DFT results

[DFT-HSE06] corundum (Al₂O₃), Co_Al center, charge -2, spin 1, about C3 symmetry, nucleus: O with 3 Al at 1.78 to 1.90 Å and 1 Co at 2.18 Å, 2.18 Å from the atom with the most spin, mean of 3 alike: isotropic ¹⁷O hyperfine coupling a = -18.2 MHz, axial ¹⁷O hyperfine coupling b (A∥ = a + 2b) = -2.90 MHz, quadrupole coupling eQVzz/h of ¹⁷O = 2.64 MHz, field-gradient asymmetry η = 0.60, net spin on the atom (in its Voronoi cell) = 0.024 electrons, net s spin on the atom (in its PAW sphere) = 0.004 electrons
[PBEsol on HSE06 geometries] monoclinic HfO2 [P21/c], Sn on Hf's site next to W on Hf's site, charge -2, spin 1, about C1 symmetry, nucleus: O with 3 Hf at 2.15 to 2.21 Å and 1 W at 2.16 Å, 2.16 Å from the atom with the most spin: isotropic ¹⁷O hyperfine coupling a = -0.43 MHz, axial ¹⁷O hyperfine coupling b (A∥ = a + 2b) = -2.02 MHz, quadrupole coupling eQVzz/h of ¹⁷O = -1.56 MHz, net spin on the atom (in its Voronoi cell) = 0.067 electrons
[DD-PBE0 on HSE06 geometries] m-ZrO₂, Si_Zr-Si_Zr pair, charge -1, spin 1/2, about C1 symmetry, nucleus: O with 1 Si at 1.81 Å and 3 Zr at 2.19 to 2.29 Å, 2.21 Å from the atom with the most spin (remark: this charge is never the stable one): isotropic ¹⁷O hyperfine coupling a = -4.00 MHz, axial ¹⁷O hyperfine coupling b (A∥ = a + 2b) = -2.79 MHz, quadrupole coupling eQVzz/h of ¹⁷O = -2.64 MHz, net spin on the atom (in its Voronoi cell) = 0.060 electrons